| Crystal | Case | Functional | Remark | Result |
|---|---|---|---|---|
| SiHBr(ads) → SiH(ads) + Br(ads) on the Mo(321) surface | - | RPBE//rev-vdW-DF2 | no saddle, as the path falls straight to the products | activation energy along the proposed path, from the adsorbed reactant 0.03 eV |
| dissociation of MoO2Br2* into MoO2Br* and Br* on the Si-terminated (112) surface of tetragonal MoSi2 precovered with 6.5 Br atoms/nm² | 1.24 nm² cell | RPBE//rev-vdW-DF2 | the surface itself rearranges; it may split as it lands; the layer has a lower arrangement that the search missed; no saddle, and the path may rise further; the reactant is unbound in this method, so this means little | activation energy along the proposed path, from the adsorbed reactant 0.67 eV |
| bond-breaking step RuCl4* → RuCl3* + chlorine adatom on ruthenium (0001) with a preadsorbed NH density of 7.9 nm⁻² | 1.02 nm² cell | rev-vdW-DF2 | this method missed its lab check on clean surfaces' barriers; no saddle, and the path may rise further | activation energy along the proposed path, from the adsorbed reactant 0.28 eV; Ea,app along the proposed path (gas-phase reactant as reference) -4.48 eV |
| elementary step Al(CH3)2Cl* → Al(CH3)Cl* + CH3* over the Al termination of Al3Ta(110) in the presence of preadsorbed chlorine (8.6 atoms/nm²) | 1.4 nm² cell | RPBE//rev-vdW-DF2 | the surface itself rearranges; an adsorbed state may be short-lived; the layer has a lower arrangement that the search missed; may include a further rebuilding of the surface; no saddle, and the path may rise further; the reactant is unbound in this method, so this means little | activation energy along the proposed path, from the adsorbed reactant 0.11 eV |
| CH3C* → CH3* + C* on Si/Ti-terminated Ti5Si3(0001) | - | RPBE//rev-vdW-DF2 | the program warned about an electronic state; the barrier may be far too high, as the top wasn't joined to the reactant; no saddle, as the path falls straight to the products | activation energy along the proposed path, from the adsorbed reactant 1.53 eV |